First-principles data

compound & symmetry & functional & density of states within about 0.4 eV of the Fermi energy [states/eV per atom] \\
\hline
Hf1 Os1 P1 & P31m, No. 157 & LDA & 0.462 \\